Calculated properties

When molybdenum thermal ALD on Mo(111) with Mo((CH3)3CN)2(N(CH3)2)2 in the first half-cycle and H2O in the second (doses: 10 Pa for 2 s then 100 Pa for 10 s, with 5 s purges) is calculated with a mean-field microkinetic model on optB88-vdW//rev-vdW-DF2 (worse than guessing on published processes) (remark: this model missed its lab check; the model has no sink for the precursor's carbon, so any that stays limits growth; saturation is unsure, as dense layers rebuild the surface; self-limited growth), the net growth per cycle (GPC) of Mo at 400 °C is 4.6 atoms/nm².
We ran a mean-field microkinetic model on optB88-vdW//rev-vdW-DF2 (worse than guessing on published processes) on thermal atomic layer deposition of MoSi2 from Mo(PF3)6 followed by SiH4 and then H2 on the Mo/Si-terminated (110) surface of tetragonal MoSi2 (doses: 10 Pa for 2 s then 100 Pa for 10 s then 100 Pa for 10 s, with 5 s purges) (remark: this model missed its lab check; no growth of MoSi2; that may be false, as this functional puts deposition too far uphill) and found that its net growth per cycle (GPC) of Mo at 100 °C is 0.00 atoms/nm², its net growth per cycle (GPC) of Si at 100 °C is 0.00 atoms/nm², its net growth per cycle (GPC) of Mo at 200 °C is 0.00 atoms/nm², its net growth per cycle (GPC) of Si at 200 °C is 0.00 atoms/nm², its net growth per cycle (GPC) of Mo at 300 °C is 0.00 atoms/nm² and its net growth per cycle (GPC) of Si at 300 °C is 0.00 atoms/nm².
When the Mo5Si3 film grown by thermal ALD from sequential MoI4 and SiH2Cl2 exposures, in that order, on Si-terminated Mo5Si3(110) (doses: 10 Pa for 2 s then 100 Pa for 10 s, with 5 s purges) is calculated with a mean-field microkinetic model on RPBE//rev-vdW-DF2 (worse than guessing on published processes) (remark: this model missed its lab check; growth from the precursor alone may be false; some by-products' volatility is assumed; unlimited, CVD-like growth from an endless supply of gas, off the film's composition), the net growth per cycle (GPC) of Mo at 400 °C is 3.5 atoms/nm² and the net growth per cycle (GPC) of Si at 400 °C is 1.1 atoms/nm².